{"formula": "Ta3B4", "sg": "Immm, No. 71", "xc": "r²SCAN", "net spin moment [μB per atom]": 0.0}
{"formula": "BiPd2O4", "sg": "P-1", "xc": "r²SCAN", "mass per unit volume [g/cm³]": 8.93, "E_hull (compound itself excluded from the hull) [meV per atom]": -17, "cohesive energy per atom [eV atom⁻¹]": 3.98, "N(EF) [per eV per atom]": 0.26}
{"formula": "SnNbTi2", "sg": "Cmcm, No. 63", "xc": "r2SCAN, from the optical spectrum", "intraband plasma frequency [eV]": 2.93}
{"formula": "AlGaZnS4", "sg": "I-4, No. 82", "xc": "r²SCAN", "effective mass of electrons [mₑ]": 0.29}
{"formula": "enargite-type Cu3PS4", "xc": "PBEsol", "incompressibility [GPa]": 94}
{"formula": "Cu2BeGeTe4", "sg": "I-4", "xc": "r²SCAN", "mass per unit volume [g/cm³]": 5.83, "E_hull (compound itself excluded from the hull) [meV per atom]": 9, "cohesive energy per atom [eV atom⁻¹]": 3.27}
{"formula": "BaPd3Ge", "sg": "Imma", "xc": "r²SCAN", "London penetration depth λL in the clean limit [nm]": 67, "ξ0 (clean limit, r2SCAN + any SOC correction) [nm]": 1464, "r2SCAN λ⟨ω²⟩ with spin-orbit correction where applied [meV²]": 71, "logarithmic average phonon frequency ω_log in r2SCAN, including any spin-orbit correction [meV]": 9.8}
{"formula": "Sc3HfN4", "sg": "Cmmm", "xc": "r²SCAN", "reflectance contrast between polarisations at 633 nm [points]": 0, "CIELAB a* − b*": 31.1}